Crystal & Symmetry & System & Method & Result \\
\hline
LaTl$_{2}$KS$_{3}$ & P2$_{1}$/m, #11 & - & r2SCAN+rVV10 & energy of formation -1.42 eV/atom \\
LiAu2Sn & Fm-3m & (311) surface & r2SCAN meta-GGA & surface energy 0.63 J/m2 \\